Computed values

According to r2SCAN+rVV10, orthorhombic Ba3P4(010) with a tantalum nitride (10-10) [P-62m] overlayer has a shortest distance across of 2.48 Å and an interface dipole of 2.30 eV.
According to r2SCAN+rVV10, chalcopyrite CuBS2(101) with a cubic boron nitride (100) overlayer has a shortest distance across of 1.96 Å.
According to r2SCAN+rVV10, cubic boron nitride (100) with a rhombohedral germanium telluride (11-20) overlayer has a shortest distance across of 1.96 Å.
At the r2SCAN+rVV10 level, cubic ErAuSn(110) with a ζ-Fe2N-type ditungsten carbide (010) overlayer shows a shortest distance across of 2.30 Å and an interface dipole of 0.48 eV.
According to r2SCAN+rVV10, orthorhombic iron diphosphide (010) with a trigonal silica(10-10) overlayer has a shortest distance across of 2.01 Å and an interface dipole of 1.95 eV.
At the r2SCAN+rVV10 level, orthorhombic germanium selenide (001) with a cubic SiC2N4(110) overlayer shows a shortest distance across of 3.18 Å.
At the r2SCAN+rVV10 level, cubic carbon(111) with a monoclinic zinc metasilicate (100) overlayer shows a shortest distance across of 2.28 Å.